Calculated properties

monoclinic Y2Al3BN6 (space group #8)
functional: PBE
average distance from the Y site to its 4 nearest neighbors: 2.255 Å

monoclinic YAl3O6 (space group #12)
functional: PBE
average distance from the Y site to its 4 nearest neighbors: 2.232 Å

monoclinic YGaAl2N4 (space group #6)
functional: PBEsol
average distance from the Y site to its 4 nearest neighbors: 2.185 Å

monoclinic YGa2Al3N6 (space group #8)
functional: PBEsol
average distance from the Y site to its 4 nearest neighbors: 2.166 Å